DFT results

compound  case  theory  transition-state C–H bond length for the bond being broken [angstrom]  TS imaginary mode frequency with a frozen slab (absolute value) [cm⁻¹]  total net Bader charge of the adsorbed species in the TS geometry [e]  ZPVE correction to the forward barrier height [eV]
dissociation of adsorbed (CH3)3CNH2 into adsorbed CH3C(CH2)(CH3)NH2 and H on F-precovered Rh(111) (9.9 F atoms per nm²)  1.01 nm² surface supercell  rev-vdW-DF2  1.64  831  0.54  -0.18
dissociation of adsorbed CH3CH(CH3)OH into adsorbed CH3CH(CH2)OH and H on Br-precovered Mo(110) (5.3 Br atoms per nm²)  1.12 nm² surface supercell  rev-vdW-DF2  1.50  1057  -0.36  -0.18
the reaction CHC(CF3)O* → CC(CF3)O* + H* on Ir(100)  -  rev-vdW-DF2  1.46  744  -0.73  -0.16